Calculated properties

## OH-terminated bixbyite In2O3(111) with a bridging OH density of 3.4 nm⁻², surface In atom (bonded to 5 O, and to N of the adsorbate; 1.6 Å below the adsorbate-free surface's top heavy atom) beside the adsorbed product of the step O-H* + SiH(NMe2)3 → O-SiH(NMe2)2* + HNMe2, coverage 0.56 per nm²
PBEsol ΔSCF on r²SCAN+rVV10 geometries results
remark: its lab check passed, but had no case like this; its calibration, in a metal, may not carry over; the product may have lower forms
In 3d5/2 core ionization energy (relative to the vacuum level of the surface with no adsorbate, calibrated using one experimental peak): 448.40 eV